Calculated properties

| crystal | symmetry | system | method | density of electronic states g(E) within roughly 0.4 eV on either side of the Fermi level [states/eV per atom] |
|---|---|---|---|---|
| Al5 Ni1 | I4/mcm, no. 140 | neutral Al(Ni), simulation box of 48 atoms | TM | 0.299 |